Calculated properties

1. Os2W3Cr3S8 [P1]: r2SCAN density 9.310 g/cm^3, nearest-neighbor distance averaged over all atoms 2.306 angstrom, a-axis length 6.215 angstrom, b 6.260 angstrom, cell parameter along the c axis 6.333 angstrom, mean interatomic distance between tungsten and its 5 nearest neighbouring atoms 2.465 angstrom
2. NiCo2Mo [Fmmm]: HSE06 elastic Debye temperature θD 541.6 K